We ran r2SCAN+rVV10 on RbPt$_{2}$IrSe$_{6}$ (C2/m, no. 12) and found that its shear modulus is 24 GPa and its Young's modulus is 63 GPa.
When CaHg2O2 (Cmc21) is calculated with r2SCAN, the volume is 18.8 Å³/atom.
We ran HSE06 on Cd3In3As2PSe3 (P3m1) and found that its calculated least direct gap is 0.82 eV and its calculated band gap with spin-orbit coupling is 0.69 eV.
When CuZn$_{14}$Al$_{9}$V$_{8}$N$_{32}$ (P1, no. 1) is calculated with r2SCAN, the bulk modulus is 183 GPa.
We ran r2SCAN on cadmium(II) carbonate (Cmcm, no. 63) and found that its energy of formation is -1.46 eV/atom. Measurements on CdCO3 (R-3c) find a formation enthalpy of -1.556 eV/atom.
We ran r2SCAN+rVV10 on Bi$_{31}$MoAs$_{16}$SeS$_{31}$ (Pm, no. 6) (remark: the magnetic order is undecided) and found that its net moment is 0.04 μB/atom.
We ran r2SCAN on the (010) face of SrSi$_{4}$O$_{9}$ (Pbcm, no. 57) and found that its surface energy is 0.53 J/m2.
We ran r2SCAN on the (111) face of NiCu$_{2}$Zn (P4/mmm, no. 123) (no spin) and found that its work function is 4.84 eV.